First-principles data

Si2CN4 in Aea2, Rh on C's site / DD-RSH-CAM / nearest-neighbour Rh–N distance, charge state -2: 1.75 Å / Rh off-site displacement, q = -2: 1.24 Å / nearest-neighbour Rh–N distance, charge state -3: 1.82 Å / Rh off-site displacement, q = -3: 1.30 Å / nearest-neighbour Rh–C distance, charge state -5: 1.88 Å / Rh off-site displacement, q = -5: 1.92 Å